Within DFT (r2SCAN), Zr₆BeSb₂ in P-62m is found to have a formation energy per atom of -0.6 eV/atom.

CuSbF₅ in P2₁ was studied in DFT (r2SCAN), where its formation energy per atom equals -2.2 eV/atom.

Within DFT (r2SCAN), LaNiCm2O6 in P-1 is found to have a formation energy per atom of -2.9 eV/atom.

Within DFT (PBE), LiFe₃O₅ in P2₁ is found to have a formation energy per atom of -1.4 eV/atom.

Within DFT (PBE), La2Mg in I4/mmm is found to have a formation energy per atom of -0.1 eV/atom.

SrCaVO4 in I4mm was studied in r²SCAN+U, where its formation energy per atom equals -3.0 eV/atom.

Within DFT (r2SCAN), TiFeAs in P-62m is found to have a formation energy per atom of -0.7 eV/atom.

NdScN₂ in R-3m was studied in DFT (PBE), where its formation energy per atom equals -1.5 eV/atom.

Within hybrid DFT (HSE06), LiCuS in R3 is found to have a formation energy per atom of -0.9 eV/atom.

Within DFT (r2SCAN), Th₃Pt₃Bi₄ in R3m is found to have a formation energy per atom of -0.8 eV/atom.

Within DFT (r2SCAN), ScSi₂ in Cmcm is found to have a formation energy per atom of -0.5 eV/atom.

Nb₄Hg in R-3m was studied in DFT (r2SCAN), where its formation energy per atom equals 0.2 eV/atom.

Within DFT (r2SCAN), Sr₂AuSb in Fm-3m is found to have a formation energy per atom of -1.1 eV/atom.

Within DFT (r2SCAN), SiO2 in P-4m2 is found to have a formation energy per atom of -3.0 eV/atom. Experimentally, SiO2 (α quartz, P3121) has a formation enthalpy of -911 kJ/mol, or -3.15 eV/atom (298.15 K).

Within r²SCAN+rVV10, PdPt₂Cl₆ in C2/m is found to have a formation energy per atom of -0.6 eV/atom.

LaTiAsO in P4/nmm was studied in DFT (r2SCAN), where its formation energy per atom equals -2.3 eV/atom.

(HNO₃)₂(Cl₂) in P-1 was studied in r²SCAN+D4, where its formation energy per atom equals -0.4 eV/atom.

Within DFT (r2SCAN), Cs2TlLuF6 in Fm-3m is found to have a formation energy per atom of -3.3 eV/atom.

Within DFT (r2SCAN), Tl₂HfF₆ in P-3m1 is found to have a formation energy per atom of -3.2 eV/atom.

PbICl in Pnma was studied in rev-vdW-DF2, where its formation energy per atom equals -1.0 eV/atom.

Li₅V₃O₈ in F222 was studied in DFT (r2SCAN), where its formation energy per atom equals -2.5 eV/atom.

RbCu₂I₃ in Cmcm was studied in DFT (r2SCAN), where its formation energy per atom equals -0.7 eV/atom.

Within r²SCAN+D4, wurtzite LiBr is found to have a formation energy per atom of -1.7 eV/atom. As measured, LiBr (NaCl type, Fm-3m) has a formation enthalpy of -83.9 kcal/mol (298 K).

RbAl(SeO₄)₂ in C2/m was studied in DFT (r2SCAN), where its formation energy per atom equals -1.4 eV/atom.